Computed values

zinc blende CdTe (F-43m), -1% biaxial strain in the (110) plane / PBE / lowest ω_opt(Γ) (< 0 if imaginary) 137.6 1/cm
Ga (Cmce), -2.4% uniaxial strain along [010] / PBEsol / lowest ω_opt(Γ) (< 0 if imaginary) 71.43 1/cm
NbSe2, sheet, +1.2% biaxial strain in its plane / MACE-MPA-0 (machine-learned potential) / lowest ω_opt(Γ) (< 0 if imaginary) 109.2 1/cm
Tl2CdGeTe4 (I-42m), +2% uniaxial strain along [001], other dimensions held / PBE / lowest ω_opt(Γ) (< 0 if imaginary) 18.44 1/cm
LiAgFeTe2 (C2/m) / PET-OMat-S (machine-learned potential) (remark: not the ground state) / lowest ω_opt(Γ) (< 0 if imaginary) -42.35 1/cm
AlB2-type HfB2 (P6/mmm), -1.6% uniaxial strain along [0001] / MACE-MPA-0 (machine-learned potential) / lowest ω_opt(Γ) (< 0 if imaginary) 377.5 1/cm
GeSi3 (Pmc21), +2.25% shear strain between [001] and [100] / PET-MAD-S 1.6 (machine-learned potential) / lowest ω_opt(Γ) (< 0 if imaginary) 82.47 1/cm
GeC2O6 (C222) / MACE-MPA-0 (machine-learned potential) / lowest ω_opt(Γ) (< 0 if imaginary) -340.6 1/cm
InS (C2/m), +2% biaxial strain in the (010) plane / PBE+D3(BJ) / lowest ω_opt(Γ) (< 0 if imaginary) 56.35 1/cm
TiSi2C2Sn (Imm2) / MACE-MPA-0 (machine-learned potential) / lowest ω_opt(Γ) (< 0 if imaginary) 68.13 1/cm
HgAl5 (P-6m2) / PET-OMAD-S (machine-learned potential) / lowest ω_opt(Γ) (< 0 if imaginary) 14.81 1/cm
LaLi2Al3 (P6/mmm) / MACE-MPA-0 (machine-learned potential) / lowest ω_opt(Γ) (< 0 if imaginary) 92.03 1/cm
ordered Na0.5Li0.5Cl (P4/mmm), -1.5% biaxial strain in the (001) plane / PBE (remark: doubtful) / lowest ω_opt(Γ) (< 0 if imaginary) -71.44 1/cm
RuV4TaO12 (Cmmm) / PET-OMat-S (machine-learned potential) / lowest ω_opt(Γ) (< 0 if imaginary) -237.1 1/cm
BaSrZr2O6 (Fm-3m) / MACE-MPA-0+D3(BJ) (machine-learned potential) / lowest ω_opt(Γ) (< 0 if imaginary) -147.6 1/cm
WC (Fm-3m), -1.5% biaxial strain in the (110) plane, other dimensions held / PBEsol / lowest ω_opt(Γ) (< 0 if imaginary) 449.5 1/cm
NaY3S3TeSe (P-6) / SevenNet-0 (machine-learned potential) / lowest ω_opt(Γ) (< 0 if imaginary) 38.46 1/cm
Cr2AlNbTe6 (R3) / PET-OMat-S (machine-learned potential) / lowest ω_opt(Γ) (< 0 if imaginary) 38.83 1/cm
Tl3ClBr2 (P-6m2) / PET-MAD-S 1.6 (machine-learned potential) / lowest ω_opt(Γ) (< 0 if imaginary) 25.04 1/cm
MnS2 (Pnma) / PET-OMat-S (machine-learned potential) (remark: doubtful: it relaxed to a cell whose proportions differ from the given one's by over 8%) / lowest ω_opt(Γ) (< 0 if imaginary) 62.80 1/cm
LuInGa2O6 (P-3m1), on the lattice of ScInGa2O6 / PBEsol / lowest ω_opt(Γ) (< 0 if imaginary) 78.00 1/cm / one-third of the trace of the high-frequency dielectric tensor 4.266 / directionally averaged long-wavelength refractive index 2.066 / refractive index difference n_e − n_o -0.007
GeSb2S4 (I-4m2) / SevenNet-0 (machine-learned potential) / lowest ω_opt(Γ) (< 0 if imaginary) -178.0 1/cm
MgInCH (P4/mmm) / PBEsol / lowest ω_opt(Γ) (< 0 if imaginary) 42.44 1/cm
hcp Ir (P63/mmc) / GFN1-xTB (tight binding) / lowest ω_opt(Γ) (< 0 if imaginary) 65.03 1/cm
NaCaAsO4 (Pnma), +1.5% biaxial strain in the (001) plane / PET-OMat-S (machine-learned potential) / lowest ω_opt(Γ) (< 0 if imaginary) 76.47 1/cm
ordered InTe0.5Se0.25S0.25 (P3m1) / PBE+D3(BJ) / lowest ω_opt(Γ) (< 0 if imaginary) 21.04 1/cm
Ta2NbP3 (P-3m1) / PET-OMat-S (machine-learned potential) / lowest ω_opt(Γ) (< 0 if imaginary) 56.22 1/cm
LaYS3 (P3m1), +0.5% uniaxial strain along [11-20] / PBEsol / lowest ω_opt(Γ) (< 0 if imaginary) 83.67 1/cm
FePI (Pmn21), -1% uniaxial strain along [010] / PBEsol / lowest ω_opt(Γ) (< 0 if imaginary) 116.9 1/cm
YFeBC (P4mm) / MACE-MPA-0 (machine-learned potential) / lowest ω_opt(Γ) (< 0 if imaginary) 45.74 1/cm
PbSiO3 (Pm-3m), -0.8% biaxial strain in the (111) plane / PBE / lowest ω_opt(Γ) (< 0 if imaginary) 123.9 1/cm / one-third of the trace of the high-frequency dielectric tensor 5.925 / directionally averaged long-wavelength refractive index 2.434 / refractive index difference n_e − n_o -0.001 [experimental value: unstrained PbSiO3 (alamosite, P2/c): size of the birefringence 0.021 (single crystal, at 589 nm); unstrained PbSiO3 (monoclinic): refractive index 1.961 (at 589 nm, anisotropic crystal)]
hcp Pd (P63/mmc) / PBEsol / lowest ω_opt(Γ) (< 0 if imaginary) 72.17 1/cm